Calculated properties

When Zr on Y's site in cubic Y2O3 [Ia-3] (charge 0, spin 1/2, on the Y site with 6 O at a mean 2.28 Å, about C3 symmetry, nucleus: Zr with 6 O at 2.17 to 2.25 Å, part of the defect and with the most spin) is calculated with DFT-HSE06 (remark: hardly checked against measurements for such a metal; the orbital term is left out, and may be large; the isotropic part lacks core polarization), the axial ⁹¹Zr hyperfine coupling b (A∥ = a + 2b) is -10.1 MHz. We ran rev-vdW-DF2 on the elementary step PtO(CH2CHCH2)* + * → PtO* + CH2CHCH2* on Pt(111) (remark: DFT didn't follow the whole path) and found that its Pt-C distance in the transition state (breaking bond) is 2.21 Å, its magnitude of the transition state's imaginary frequency (rigid slab) is 308 cm-1, its net Bader charge on the adsorbate in the transition state is -0.32 e and its zero-point correction to the forward barrier is -0.06 eV. When the band of the symmetric Ir-O stretch of O bonded to two Ir and Ru (one mode per cell) at the reacting site after the step RuCp2 → Ru(C5H5)* + C5H5* on Ir(111) surface with a (2×2) overlayer of O in fcc hollows at 0.25 ML coverage (in-plane cell area of 1.0 nm²) is calculated with rev-vdW-DF2 (remark: not checked against measurements; the product may have lower forms), the infrared intensity (per cell, field normal to the surface) is 0.1 km/mol. When an O vacancy (charge +1; spin moment 1 μB; 1.8 Å into the amorphous ZrO2 from the interface; nearest its centre are O at 2.0 Å, Zr at 2.2 Å and O at 2.3 Å) in a stack of amorphous ZrO2 on amorphous Al2O3 is calculated with PBEsol on HSE06 geometries (remark: atoms' shifts narrowly missed their lab check; one small model of the interface), the initial-state O 1s binding-energy shift caused by the defect (one atom 3.2 Å from the defect's centre, the lower in value of 2 sorts there) is 0.05 eV, the initial-state O 1s binding-energy shift caused by the defect (one atom 3.2 Å from the defect's centre, the higher in value of 2 sorts there) is 0.12 eV, the initial-state Zr 3d binding-energy shift caused by the defect (one atom 3.4 Å from the defect's centre) is 0.15 eV, the initial-state Zr 3d binding-energy shift caused by the defect (one atom 3.5 Å from the defect's centre) is 0.20 eV and the initial-state Al 2p binding-energy shift caused by the defect (one atom 3.6 Å from the defect's centre) is 0.40 eV. When the Si_Ga-Mg_Ga associate in β-Ga2O3 [C2/m, #12] (charge +1, spin 1/2, on the Ga site with 4 O at a mean 1.84 Å and the Ga site with 6 O at a mean 2.00 Å, about C1 symmetry, nucleus: Si with 4 O at 1.64 to 1.66 Å, part of the defect, 4.48 Å from the atom with the most spin) is calculated with DD-PBE0 on HSE06 geometries (remark: the isotropic part lacks core polarization), the isotropic ²⁹Si hyperfine coupling a is 0.02 MHz and the axial ²⁹Si hyperfine coupling b (A∥ = a + 2b) is -0.22 MHz. We ran DD-PBE0 on HSE06 geometries on the Be_Si-Al_Si associate in 4H-SiC (4H polytype, charge 0, spin 1/2, on the hexagonal site of Si and the quasi-cubic site of Si, about Cs symmetry, nucleus: C with 1 Be at 1.74 Å, 2 Si at 1.85 Å and 1 Al at 2.08 Å, 3.05 Å from the atom with the most spin) (remark: the ground state is unsure; may be spin-contaminated; rough, as it's sensitive to the k-mesh) and found that its isotropic ¹³C hyperfine coupling a is 3.25 MHz and its axial ¹³C hyperfine coupling b (A∥ = a + 2b) is -12.0 MHz. We ran DFT-HSE06 on interstitial K in Si2CN4 [Aea2] (remark: a lower state may be missing; the carriers may be the host's own; a further charge may be stable; this method missed its lab check) and found that its only stable charge is 1 e. We ran DFT-HSE06 on the V_Zr-Ta_Hf associate in HfZrO4 [Pc, #7] (ordered alloy, lowest-energy configuration for each charge state) (remark: its two charges lie on unlike sites or axes; not checked against measurements) and found that its transition level above valence band (-1/-3) is 1.82 eV, its pressure coefficient of the transition level's height above the valence band (-1/-3) is 16 meV/GPa and its pressure coefficient of the transition level's depth below the conduction band (-1/-3) is -5 meV/GPa. When the reaction ZrCl4 → ZrCl3* + Cl* (dissociative adsorption) on bare anatase TiO2(101) (1.16 nm² cell) is calculated with RPBE//r²SCAN+rVV10 (remark: r2SCAN+rVV10 missed its lab check on barriers; a higher saddle may lie on the way), the activation barrier (from the adsorbed state) is 0.36 eV, the transition-state energy (relative to the separated reactants) is 0.14 eV and the reverse barrier is 0.16 eV. We ran binary-encounter-Bethe (BEB) theory on G0W0 levels//ωB97X-D3(BJ) on gaseous SiBr4 (name: silicon tetrabromide) (remark: not checked against measurements) and found that its total electron-impact ionization cross section at 100 eV is 17.9 Å², its total electron-impact ionization cross section at 200 eV is 13.3 Å², its total electron-impact ionization cross section at 500 eV is 7.41 Å² and its total electron-impact ionization cross section at 1000 eV is 4.39 Å². We ran LAK on r²SCAN geometries on an O atom (bonded to 3 In and 1 Zn; 3.87 Å from the defect) at an O vacancy holding one H (charge -1; as H on metal; the missing O was bonded to 2 In, 1 Ga and 1 Zn; nearest metals Ga at 1.6 Å, In at 2.1 Å, In at 2.2 Å, Zn at 2.9 Å and Zn at 3.0 Å) in non-crystalline In–Ga–Zn oxide with [In]:[Ga]:[Zn] = 3:2:1 (remark: such values missed their lab check; a learned potential made the glass; it may ionize in a larger cell; metals trap two of the electrons, and in HSE06 such forms are almost never as stable as charge +1) and found that its quadrupole coupling C_Q of ¹⁷O is 4.92 MHz. When HfS2 in space group P-3m1 doped to 3.1×10²⁰ cm⁻³ with N on the S sublattice (1.04% of sites) (layered bulk, neutral dopants in a periodic supercell, undoped r2SCAN+rVV10 lattice parameters, without SOC) is calculated with r²SCAN on r²SCAN+rVV10 geometries (remark: the same calculation in HSE06 missed its lab check), the calculated change in the band gap on doping (between the host-like band edges) is 0.016 eV.